adsorbate-free TiN(100) versus a-Si3N4 with coverages of 4.3 NH2 nm⁻² and 4.3 NH nm⁻², initial uptake of RuO4 after the inhibitor thiophene (100 Pa; a layer with a one-molecule gap in each cell wherever it stays), under 10 Pa of precursor by transition-state theory on r²SCAN+rVV10 (no better than guessing on published processes) (remark: this method missed its lab check on sticking probabilities; first steps on ideal surfaces, not a film's selectivity; one patch of a glass that a learned potential made; the limits are for a further step that takes 1 s or no time; the slab has a lower form; this approach missed its lab check on selectivity) -> lower limit of log10(uptake rate on TiN(100) / uptake rate on Si3N4) at 150 °C 7.5, lower limit of log10(uptake rate on TiN(100) / uptake rate on Si3N4) at 250 °C 6.9, lower limit of log10(uptake rate on TiN(100) / uptake rate on Si3N4) at 350 °C 6.4, upper limit of lg(R_TiN(100)/R_Si3N4) at T = 150 °C 10.4, upper limit of lg(R_TiN(100)/R_Si3N4) at T = 250 °C 9.2, upper limit of lg(R_TiN(100)/R_Si3N4) at T = 350 °C 8.4